Simulation summary

Formula; Space group; System; Functional; Remark; Result
Ca3Fe2N4; Imm2, orthorhombic; T = 300 K; r2SCAN; -; "50% thermal conductivity accumulation frequency at 100 nm grain size 86 cm⁻¹; 90% thermal conductivity accumulation frequency at 100 nm grain size 222 cm⁻¹"
PbMgF6; R-3; -; r2SCAN; -; "average on-site force constant of Pb 482 N/m; average on-site force constant of Mg 180 N/m; average on-site force constant of F 122 N/m"
ZnIn2TeSe3; P1, triclinic; -; r²SCAN+rVV10; -; volume 28.5 Å³ per atom
C10H24BrN2NaO5; C2, monoclinic; valence-band holes; r²SCAN + spin-orbit coupling; The holes are so heavy that they may hop rather than move in bands, which the calculation assumes; "thermopower at 900 K for a doping level of 1e+18 cm⁻³ 810 μV/K; thermopower at 900 K for a doping level of 1e+19 cm⁻³ 612 μV/K; thermopower at 900 K for a doping level of 1e+20 cm⁻³ 413 μV/K; thermopower at 900 K for a doping level of 1e+21 cm⁻³ 210 μV/K"